Relaxed structures from a DFT study of interstitial O near the interface of Al2O3 on cation-terminated In0.5Ga0.5As(001)

They can include metastable forms and reference structures, such as a clean host or a free molecule. Learned potentials proposed many of the starting structures, and made any amorphous part.

A periodic cell (Al116As96Ga56H4In56O197, charge +1, net moment 1 μB), relaxed in HSE06:
525
Lattice="11.849 11.7451 0 -11.849 11.7451 0 0.4268 0.5867 31.418" pbc="T T T"
O -4.228 10.367 0.028
In 0.407 11.833 0.045
Ga -2.756 3.078 0.108
In -5.333 5.544 0.055
O 7.62 10.411 0.052
Ga -2.788 14.82 0.13
In -5.447 17.175 0.054
Ga 2.6 3.301 0.25
In -0.361 6.479 0.284
Ga 8.529 8.829 0.281
Ga 2.594 15.057 0.252
In -0.291 18.142 0.295
In -5.727 11.778 0.413
In 6.08 11.802 0.42
Ga -2.964 9.175 0.678
Ga -8.908 9.181 0.83
Ga 2.89 9.183 0.835
O 10.632 11.628 0.901
As 4.359 16.447 1.53
As 4.313 4.657 1.568
As -1.614 4.658 1.679
As -4.329 7.387 1.741
As -4.232 13.492 1.672
As 7.59 13.51 1.659
As -1.612 16.393 1.687
As -4.474 19.035 1.742
As 1.552 7.459 1.818
As -1.414 10.714 1.781
As -10.175 13.358 1.813
As 1.631 13.38 1.808
As 1.624 19.164 1.787
As -7.413 10.625 2.015
As 4.39 10.642 2.006
As 10.127 10.531 2.097
In 0.003 3.126 3.098
In -5.952 14.944 3.102
In 5.885 14.971 3.091
Ga 3.056 6.063 3.218
In 0.009 9.1 3.241
Ga -2.847 12.046 3.222
In 0.024 14.908 3.151
Ga -2.969 17.778 3.241
Ga 3.129 17.799 3.225
Ga -2.975 6.034 3.262
In -5.845 8.921 3.25
In 5.927 8.938 3.253
In 0.117 20.726 3.264
Ga -8.845 12.067 3.392
Ga 2.956 12.076 3.404
Ga 8.728 12.084 3.377
As 1.636 4.57 4.617
As -4.234 10.49 4.627
As 1.66 16.359 4.633
As -1.596 1.763 4.702
As -4.354 4.584 4.693
As -1.562 7.551 4.667
As 4.308 7.562 4.739
As -10.216 10.515 4.75
As 7.47 10.461 4.744
As -7.413 13.505 4.746
As -1.566 13.53 4.718
As 4.408 13.528 4.731
As -4.352 16.338 4.684
As -1.589 19.306 4.667
As 4.348 19.325 4.738
As 1.62 10.505 4.759
In 0.071 6.088 6.102
Ga -2.903 9.041 6.143
In -5.825 11.948 6.133
In 0.064 17.846 6.113
In -0.001 0.263 6.156
Ga -2.957 3.187 6.194
Ga 3.004 3.194 6.169
In -5.879 6.106 6.175
In 5.954 6.102 6.163
Ga 8.92 9.04 6.176
Ga -8.853 9.053 6.214
Ga 2.972 9.053 6.221
In 0.019 12.019 6.169
In 5.919 11.981 6.207
Ga -2.949 14.935 6.189
Ga 3.002 14.954 6.183
As 1.633 1.713 7.617
As -1.545 4.658 7.61
As 4.363 4.652 7.642
As -4.281 7.595 7.623
As 1.615 7.558 7.639
As 7.549 7.579 7.632
As -7.457 10.532 7.627
As -1.559 10.522 7.622
As 10.282 10.52 7.627
As -4.283 13.436 7.646
As 1.638 13.471 7.636
As -1.546 16.408 7.614
As 4.369 16.407 7.649
As 1.622 19.317 7.635
As 4.342 10.519 7.675
As 7.553 13.436 7.654
In 0.04 3.184 9.093
Ga -2.898 6.132 9.084
Ga 3.008 6.118 9.104
In -5.879 9.056 9.105
In 0.025 9.052 9.092
In 5.963 9.055 9.116
Ga -8.836 12 9.089
Ga -2.904 11.981 9.114
Ga 2.989 12.006 9.125
Ga 8.933 11.982 9.119
In -5.876 14.929 9.097
In 0.039 14.937 9.102
In 5.971 14.937 9.11
Ga -2.901 17.873 9.09
Ga 3.009 17.869 9.106
In 0.029 20.799 9.094
As -10.223 10.533 10.544
As -4.263 4.675 10.556
As 1.624 4.675 10.56
As -1.539 7.575 10.58
As 4.386 7.561 10.578
As -4.275 10.513 10.574
As 1.609 10.528 10.563
As 7.571 10.51 10.58
As -7.474 13.472 10.562
As -1.534 13.454 10.58
As 4.374 13.476 10.575
As 10.314 13.452 10.577
As -4.268 16.414 10.554
As 1.625 16.429 10.565
As -1.539 19.322 10.579
As 4.389 19.313 10.573
Ga 3.003 3.217 12.001
Ga -2.919 9.027 12.039
Ga 2.978 9.034 11.984
Ga 8.933 9.028 12.041
In -5.831 12.038 12.02
In 6.017 12.039 12.026
Ga -2.887 14.964 12.02
Ga 3.001 14.968 12.007
Ga 8.963 14.964 12.02
Ga 2.98 20.783 11.979
In 0.067 6.136 12.081
In 6.021 6.134 12.07
In 0.052 11.992 12.078
In 11.91 11.991 12.067
In 0.066 17.886 12.085
In 6.02 17.883 12.069
As -7.475 10.509 13.364
As 4.375 10.506 13.366
As 1.629 1.803 13.484
As -1.508 4.641 13.544
As 4.394 4.65 13.483
As -1.564 10.484 13.502
As 10.292 10.486 13.499
As -4.25 13.541 13.49
As 7.602 13.541 13.492
As 1.628 13.55 13.487
As -1.511 16.388 13.544
As 4.394 16.401 13.486
As -4.225 7.573 13.583
As 1.642 7.632 13.554
As -4.224 19.317 13.582
As 1.641 19.383 13.554
Ga -8.793 12.016 14.769
Ga 3.056 12.017 14.768
Ga 3.044 6.119 14.941
In -5.881 9.141 14.888
In 5.974 9.142 14.89
Ga -2.88 12.036 14.903
Ga 8.974 12.037 14.905
Ga 3.041 17.868 14.942
In -5.892 14.944 14.996
In 5.956 14.945 14.995
In 0.073 3.223 15.089
Ga -2.846 6.06 15.073
In -0.055 9.002 15.054
In 0.07 14.97 15.089
Ga -2.846 17.806 15.075
In -0.055 20.75 15.056
As -10.274 10.711 16.227
As 1.577 10.708 16.223
As -4.412 10.759 16.316
As 7.442 10.759 16.321
As -7.339 13.222 16.333
As 4.509 13.222 16.334
As 4.494 7.572 16.38
As 4.487 19.321 16.382
As 1.756 4.701 16.488
As -1.488 13.348 16.486
As 10.365 13.349 16.49
As -4.229 16.29 16.53
As 7.62 16.288 16.528
As 1.753 16.448 16.488
As -1.469 7.445 16.674
As -1.47 19.193 16.678
Ga 2.892 9.063 17.409
Ga 2.885 20.809 17.415
Ga -3.093 9.115 17.506
Ga 8.758 9.116 17.519
Ga -8.762 14.664 17.636
Ga 3.082 14.663 17.634
In -5.439 6.463 17.791
In 6.415 6.467 17.797
In 0.416 0.524 18.023
In 0.415 12.267 18.014
Ga -2.982 14.579 18.001
Ga 8.867 14.579 18.004
O 1.533 8.002 18.164
O 1.524 19.752 18.171
In 0.484 6.202 18.285
In -5.748 12.148 18.28
In 6.101 12.149 18.283
In 0.481 17.947 18.286
O -4.468 8.167 18.403
O 7.384 8.169 18.418
O 1.639 2.139 18.594
O 1.632 13.885 18.592
O -3.99 13.248 18.932
O 7.862 13.245 18.934
O -7.488 15.092 18.948
O 4.354 15.089 18.948
H -2.214 3.733 19.016
H -2.211 15.471 19.016
O -9.019 10.028 19.092
O 2.836 10.026 19.087
O -3.076 10.161 19.131
O 8.776 10.159 19.147
O 3.434 6.045 19.514
O 3.42 17.784 19.514
Al 1.377 8.986 19.597
O -7.477 12.461 19.599
O 4.369 12.46 19.599
Al 1.37 20.734 19.604
O -6.097 10.264 19.679
O 5.754 10.265 19.686
O 0.767 4.657 19.758
Al 4.625 4.85 19.79
Al -4.608 9.308 19.765
Al 7.243 9.311 19.78
O 0.758 16.4 19.759
Al 4.616 16.592 19.789
O -5.732 17.587 19.794
O 6.106 17.585 19.787
O -0.313 9.363 19.853
O -0.18 11.789 19.936
O 11.674 11.787 19.945
O -0.323 21.106 19.868
Al 1.195 2.989 20.072
Al -1.63 10.656 20.13
Al 10.221 10.661 20.145
Al -7.782 10.802 20.137
Al 4.066 10.801 20.137
Al 1.189 14.731 20.072
O -0.016 6.992 20.476
O -0.024 18.736 20.485
Al -7.434 14.01 20.573
Al 4.411 14.006 20.575
O -0.34 2.528 20.809
Al -3.793 13.236 20.75
Al 8.059 13.23 20.753
O -0.341 14.269 20.82
O 2.317 8.338 20.949
O -5.53 13.966 20.907
O 6.317 13.954 20.906
Al 3.158 6.837 20.991
Al 3.15 18.578 20.991
O 2.312 20.082 20.952
O 2.648 2.966 21.087
O -2.235 12.254 21.118
O 9.619 12.256 21.125
O 2.642 14.706 21.088
Al 0.516 5.546 21.241
O -4.609 8.224 21.207
O 7.243 8.231 21.225
Al 0.512 17.289 21.242
Al -5.599 6.722 21.349
Al -0.799 8.367 21.346
Al 6.255 6.727 21.356
O -2.217 9.568 21.43
O -7.037 15.789 21.377
O 4.809 15.78 21.373
Al -0.804 20.113 21.359
O -3.235 14.862 21.495
O 8.613 14.86 21.491
O -2.22 21.329 21.459
Al -0.386 12.607 21.617
Al 11.464 12.618 21.627
O -8.616 10.646 21.792
O 3.231 10.648 21.788
Al -1.506 3.31 21.928
O -4.456 11.949 21.928
O 7.396 11.939 21.93
Al -1.506 15.05 21.939
Al 6.758 15.447 21.898
Al -5.088 15.454 21.904
O 2.181 5.691 21.987
O 4.612 6.963 21.986
O 2.176 17.431 21.989
O 4.607 18.698 21.98
O -0.83 4.931 22.225
O -7.498 12.967 22.167
O 4.347 12.963 22.173
O -0.833 16.673 22.227
O 6.994 17.198 22.346
Al 3.13 4.115 22.431
O -10.556 12.696 22.374
O 1.286 12.693 22.38
Al 3.121 15.85 22.433
O -4.849 17.206 22.357
O -1.91 7.411 22.474
Al -3.311 8.571 22.505
Al 8.535 8.579 22.533
O 0.393 9.073 22.523
Al 2.207 9.277 22.455
O -1.916 19.159 22.488
O 0.392 20.811 22.533
Al 2.207 21.02 22.461
Al -5.815 12.868 22.594
Al 6.032 12.859 22.591
Al -2.821 11.5 22.803
Al 9.036 11.488 22.806
Al -8.933 12.137 22.805
Al 2.909 12.132 22.814
O -0.937 11.462 23.023
O 10.919 11.46 23.034
O -0.792 2.335 23.232
O -0.799 14.088 23.252
O 6.581 14.458 23.35
O -5.267 14.467 23.356
Al -1.495 6.052 23.485
Al -1.495 17.791 23.482
O 1.664 3.773 23.597
O 2.945 8.139 23.624
O 1.654 15.514 23.604
O 2.943 19.874 23.623
O 4.222 4.809 23.678
O -3.255 9.974 23.681
O 8.597 9.978 23.718
O 4.215 16.538 23.678
Al 1.084 2.089 23.771
Al 3.87 6.608 23.78
Al 0.015 10.251 23.804
Al 1.072 13.83 23.779
Al 3.863 18.337 23.773
Al 0.016 21.989 23.815
O -4.199 7.698 23.856
O 8.894 12.911 23.949
O -4.195 19.451 23.885
Al -4.457 5.981 24.018
O 1.851 10.37 24.047
O -2.963 12.913 23.959
Al -4.452 17.734 24.029
O 1.849 22.104 24.056
O -2.815 5.176 24.232
O -2.813 16.928 24.245
O -9.011 13.075 24.339
O 2.83 13.074 24.347
O -0.018 6.392 24.417
O -5.645 12.237 24.365
O 6.214 12.228 24.366
O -0.031 18.131 24.433
Al -4.466 13.536 24.589
Al 7.391 13.53 24.577
Al 1.247 5.133 24.709
Al 1.237 16.869 24.718
O 5.303 6.836 24.785
O 5.304 18.562 24.765
Al -1.494 13.43 24.902
Al 10.362 13.428 24.888
Al -3.609 8.948 25.114
Al 2.471 9.028 25.076
Al 2.469 20.759 25.078
O 0.287 1.485 25.22
O 2.697 5.958 25.242
Al 8.244 8.952 25.154
O -0.759 9.569 25.225
O 0.282 13.226 25.235
Al -6.755 16.518 25.235
Al 5.095 16.509 25.233
O -4.982 16.577 25.25
O 6.868 16.564 25.239
O 2.689 17.694 25.239
O -0.772 21.302 25.23
O -5.442 9.583 25.436
O -2.298 7.556 25.549
O 6.42 9.588 25.482
O -2.308 19.31 25.591
Al -3.261 4.13 25.705
Al -0.362 7.798 25.693
Al -3.262 15.886 25.717
Al -0.364 19.534 25.704
O -1.568 3.357 25.762
Al -5.767 11.27 25.834
Al 6.085 11.282 25.844
O -1.572 15.107 25.783
Al -6.383 8.174 25.903
Al 5.464 8.183 25.933
Al -8.134 13.303 25.859
Al 3.703 13.31 25.869
O -7.209 14.881 25.952
O 4.633 14.878 25.962
O -3.983 14.268 26.066
O 7.869 14.255 26.057
O 1.331 8.35 26.195
O -8.045 8.814 26.19
O 3.803 8.841 26.194
O 1.327 20.085 26.198
O 1.077 4.351 26.295
O -2.056 12.238 26.284
O 9.792 12.231 26.28
O 1.067 16.095 26.31
O -7.252 11.901 26.533
O 4.604 11.92 26.54
O -3.16 9.676 26.711
Al -1.484 10.501 26.699
Al 10.375 10.508 26.7
Al 0.765 1.088 26.834
O 8.698 9.672 26.781
Al 0.763 12.83 26.848
O 4.6 5.459 26.931
O 4.595 17.196 26.925
Al 2.675 5.171 26.981
Al -2.357 6.612 27.034
O -0.598 6.58 27.024
Al 2.681 16.905 26.977
O 0.317 22.937 26.998
Al -0.386 3.68 27.065
O -5.188 7.531 27.115
O 0.302 11.202 27.05
O -9.435 13.318 27.099
O 2.409 13.319 27.116
Al -0.388 15.414 27.085
O -0.597 18.324 27.051
Al -2.352 18.361 27.064
O 6.677 7.54 27.152
O -4.906 12.065 27.198
O 6.947 12.054 27.225
O -3.04 5.015 27.251
O -3.055 16.777 27.269
Al -3.367 12.989 27.365
Al 8.488 12.991 27.366
Al 2.69 8.183 27.585
Al 2.705 19.903 27.582
Al -6.96 15.508 27.709
Al 4.88 15.513 27.719
O -0.3 2.085 27.854
O -0.295 13.824 27.88
O 2.043 6.525 27.975
O 2.047 18.253 27.969
Al 7.865 8.731 28.123
Al -4.006 8.758 28.074
Al 5.683 18.127 28.144
O 3.137 3.9 28.181
Al 5.676 6.382 28.153
O -0.886 9.401 28.171
O 3.124 15.644 28.193
O -0.87 21.166 28.193
Al -6.436 12.276 28.325
Al 5.405 12.306 28.329
Al 0.381 6.224 28.411
O 4.315 7.74 28.371
O 6.336 16.396 28.444
Al 0.4 17.934 28.418
O 4.305 19.452 28.384
O -2.839 7.386 28.476
O -6.932 13.957 28.456
O 4.904 13.973 28.485
O -2.985 14.39 28.525
O 8.837 14.375 28.525
O -5.518 16.394 28.458
O -2.795 19.154 28.521
O -0.05 4.53 28.644
Al 0.427 10.444 28.604
O 2.071 21.331 28.638
Al 0.476 22.199 28.558
O 2.044 9.594 28.661
O -5.424 9.736 28.728
Al -8.758 13.815 28.717
Al 3.072 13.812 28.75
Al -3.791 15.938 28.721
Al 8.063 15.942 28.714
O -0.067 16.254 28.675
O 6.509 9.717 28.829
O -2.705 12.009 28.83
O 9.168 11.985 28.835
O -8.123 11.989 29.12
O 3.738 11.985 29.114
Al -1.375 13.147 29.199
Al 10.513 13.132 29.203
Al -1.675 8.415 29.457
Al -6.507 8.597 29.497
Al 5.334 8.6 29.524
O -3.141 9.456 29.519
Al -1.564 20.139 29.472
Al -3.984 10.984 29.64
Al 7.858 11.021 29.642
O -0.028 23.55 29.611
O -0.251 7.175 29.677
O 8.755 9.428 29.693
Al -8.737 10.522 29.732
Al 3.088 10.544 29.743
O -0.119 11.783 29.689
O -0.186 18.916 29.69
O -5.631 7.076 29.795
O 6.196 7.065 29.814
O -5.375 12.144 29.788
O 6.47 12.166 29.793
O 1.731 2.221 29.867
O 1.714 13.923 29.915
Al 0.589 3.574 30.004
Al 0.585 15.277 30.028
O -0.984 2.711 30.505
O -3.537 4.681 30.453
O -3.56 16.419 30.461
O -7.584 9.445 30.57
O 4.244 9.455 30.575
O -0.998 14.412 30.562
H -7.772 15.04 30.667
H 4.064 15.05 30.666
O 1.432 4.67 31.085
O 1.414 16.425 31.082
O -1.324 8.682 31.219
O -9.679 10.77 31.199
O 2.155 10.809 31.205
In -10.827 12.499 31.323
O -1.269 20.411 31.269
